Within r2SCAN+rVV10, SiMe3(NMe2) adsorbed on a free monolayer of MoSe2 (coverage 0.66 per nm², intact) is found to have a nearest nonbonded approach of adsorbate H to surface Se of 2.99 angstrom and a largest Δr(Si–N) upon adsorption of 0.011 angstrom.